Calculated properties

We ran r2SCAN on Y3Mg3Ag2Au (P-62m) and found that its unscreened plasma energy of free electrons is 3.77 eV, its least unscreened plasma energy over polarisations is 3.04 eV, its lowest plasmon is 5.02 eV, its plasmonic quality −ε1/ε2 at 633 nm is 0.57, its sunlight absorbed by an opaque piece is 34 % and its daylight through a 10 nm film is 32 %. We ran r2SCAN on EuB2H6 (C2/m) and found that its mean Bader basin volume (Eu) is 19.1 Å³, its mean Bader basin volume (B) is 5.4 Å³ and its mean Bader basin volume (H) is 7.8 Å³.